Calculated properties

DFT-r2SCAN gives perovskite GdTiO3 a heat of formation of -3.5 eV atom⁻¹.